Computed values

| Crystal | Space group | Case | Functional | Remark | Result |
|---|---|---|---|---|---|
| SnCuO₂ | P4mm, No. 99 | 2D sheet, number of layers: 2 | PBE+D3(BJ) | - | mean distance to the nearest neighbour 2.027 Å; height between the outermost atoms 5.876 Å; mean spacing of the layers 4.329 Å |
| PdSr₂O₃ | - | thin film exposing the (001) face, ≈13 Å thick, Sr → Ba substitution at the outermost Sr sites | PBEsol | - | mean distance to the nearest neighbour 2.201 Å; height between the outermost atoms 10.54 Å; distance from a replaced site to the nearest atom of the rest of the film 2.655 Å |
| Sc₂Ge₂Te₅ | P3̄m1, No. 164 | Hf incorporated on the Sc sublattice (HfSc), 1 out of 8 | PBE | - | theoretical widest gap near the Fermi level 0.383 eV; theoretical gap between filled and empty levels 0.000 eV |
| MgGe₂Br₆ | P3̄m1, No. 164 | In incorporated on the Ge sublattice (InGe), 1 out of 8 | rVV10 | - | lattice constant a 4.000 Å; lattice constant c 18.98 Å; mean distance from the doped site to its 6 nearest neighbours 2.941 Å; change in volume per atom 0.740 % |
| Mo₂SSe₃ | P6̄m2, No. 187 | P incorporated on the S sublattice (PS), 1 out of 6 | PBE+D3(BJ) | - | substitution energy 1.54 eV |
| ZnSiAsSb | - | (11-20) film, about 8 Å thick (on the ordered crystal's own axes), with Bi for the outermost As | PBEsol | - | mean distance to the nearest neighbour 2.467 Å; height between the outermost atoms 7.648 Å; distance from a replaced site to the nearest atom of the rest of the film 2.537 Å |
| HfSiGeN₄ | Cm, No. 8 | - | PBEsol | - | mean distance from Ge to its 3 nearest neighbours 1.975 Å; mean distance from Si to its 3 nearest neighbours 1.807 Å |
| InBP₂ | R3m, No. 160 | Pb incorporated on the In sublattice (PbIn), 1 out of 7 | PBEsol | - | lattice constant a 3.591 Å; lattice constant c 19.19 Å; mean distance from the doped site to its 4 nearest neighbours 2.595 Å; change in volume per atom -0.021 % |
| GeSi₃(1 0 0) surface | Pmn2₁, No. 31 | H-capped slab of thickness 3.9 Å | HSE06@PBE | - | ionization potential 5.44 eV |
| YSc₂N₃ | P3̄m1, No. 164 | - | PBEsol | - | volume 12.2 Å³ per atom |
| Co₆TiSi₆ | P6/mmm, No. 191 | - | PBE | - | energy of formation -0.48 eV per atom |
| ZnCdSe₂(0 1 0) surface | Pmc2₁, No. 26 | 14.4 Å thick film | LDA | - | electron affinity 4.41 eV |
| Y2Se2HI | Pmm2 | As substituting for Se (10-fold site), 1 in 8 | LDA | doubtful: it includes the strain energy of another functional's geometry | substitution energy 2.01 eV |
| L10 FeNi(1 1 0) surface | P4/mmm, No. 123 | 10.5 Å thick film | PBEsol | - | work function 4.75 eV |
| Zn₄SSeTe₂ | P4̄2m, No. 111 | neutral Te-on-S antisite defect (TeS), 32-atom simulation cell | r2SCAN | - | mean outward shift of the defect site's first shell of neighbours 0.235 Å; largest shift of a host atom 0.235 Å |
| Al₂CuNi(1 0 0) surface | Imm2, No. 44 | 6.9 Å thick film | PBEsol | - | surface energy 1.61 J/m² |
| AlGa₄P₅(0 1 0) surface | Imm2, No. 44 | 9.7 Å thick film | PBE | - | theoretical smallest direct gap 1.567 eV |
| AlGaN₂ | Pmc2₁, No. 26 | - | PBEsol | - | lattice constant a 3.148 Å; lattice constant b 5.441 Å; lattice constant c 5.097 Å; density 4.745 g/cm³; mean distance to the nearest neighbour 1.905 Å; shortest distance between two atoms 1.890 Å |
| SnCdPbTe₃(112̄0) surface | P3m1, No. 156 | 8.8 Å thick film | r2SCAN | - | electron affinity 4.07 eV |
| hafnium titanate | P2₁/c, No. 14 | - | MACE-MPA-0+D3(BJ) (machine-learned potential) | - | volume 11.5 Å³ per atom |
| Ba₃Si₆N₄O₉ | P3, No. 143 | - | PBEsol | - | lattice constant a 7.266 Å; lattice constant c 6.779 Å |
| Ga3PAs2 | Imm2 | (100) surface, 7.9 Å film | PBE | - | ionization potential 5.01 eV |
| 3R-silver gallate(112̄0) surface | - | 6.0 Å thick film | LDA | - | ionization potential 5.81 eV |
| Ge₃Si₆C | Cm, No. 8 | - | PET-OMat-S (machine-learned potential) | - | lowest optical phonon at the zone centre (negative if imaginary) 101.9 cm⁻¹ |
| MoWS₂Te₂ | Pm, No. 6 | Sb incorporated on the S sublattice (SbS) (site 4 of 4), 25% Sb doping | PBE+D3(BJ) | - | density of states within about 0.4 eV of the Fermi level 0.370 states/eV per atom |
| Sn₂Hf₄SiGeO₁₆ | Pmmm, No. 47 | - | PBE | - | hole mass (harmonic mean over directions) 1.736 m_e; shear modulus (Hill average) 99.46 GPa; Young's modulus (Hill average) 256.1 GPa; highest zone-centre vibration of the computed cell 778.5 cm⁻¹; energy of mixing from Hf2SnSiO8 and Hf2SnGeO8 in the Immm structure 3.078 meV/atom; Poisson's ratio (Hill average) 0.287 |
| CsCl-type SiRu(1 1 0) surface | - | 8.2 Å thick film | PET-OMat-S (machine-learned potential) | - | surface energy 1.56 J/m² |
| Si4Sn3Ge | P-43m | Sb substituting for Sn, 16.7% Sb | SCAN | - | density of states within about 0.4 eV of the Fermi level 0.243 states/eV per atom |
| In₂AlP₂As | Cm, No. 8 | - | PBE | - | mean electron mass 0.07 electron masses |
| α-plumbic oxide(1 0 0) surface | Pbcn, No. 60 | 5.1 Å thick film | PBE | - | ionization potential 7.56 eV |
| NbTaAsP | Imm2, No. 44 | - | PBEsol | - | energy of formation -0.87 eV per atom |
| NbTaN₂ | P3̄m1, No. 164 | neutral vacancy on the N sublattice (VN) (next to 6 Nb), biaxially strained by +1.2% in the (0001) plane, supercell of 32 atoms, pure-element chemical potentials | PBE | - | defect formation energy 2.71 eV |